Within PBEsol on HSE06 geometries, carbon at the boron position neighboring the hydrogen interstitial (C$_{B}$–H$_{i}$) in c-BN (charge -1, spin 1/2, about Cs symmetry, nucleus: B with 4 N at 1.48 to 1.58 Å, 2.8 Å from the atom with the most spin, mean of 2 alike) (remark: this charge is never the stable one) is found to have an isotropic component of the boron-11 hyperfine interaction of -6.20 MHz, an axial part b of the boron-11 hyperfine tensor (where A∥ = a + 2b) of 1.32 MHz, an e²qQ/h for ¹¹B of -0.76 MHz and an integrated spin magnetization in the atom's Voronoi volume of 0.011 electrons.